amorphous InGaZnO4 cooled from the melt at 3 K/ps, O atom (bonded to 1 In, 1 Ga and 1 Zn; to 2 In, 1 Ga and 1 Zn without the defect; 3.13 Å from the defect) at an O vacancy (charge +2; the missing O was bonded to 1 Ga and 2 Zn; nearest metals Ga at 2.0 Å, Zn at 2.1 Å, Zn at 2.7 Å, Ga at 3.1 Å and Ga at 3.1 Å) / DFT (r2SCAN) (remark: such values missed their lab check; a learned potential made the glass; the structure isn't a minimum in HSE06; includes a lasting rearrangement of the glass) / ¹⁷O quadrupolar coupling constant C_Q -4.06 MHz / quadrupolar asymmetry 0.79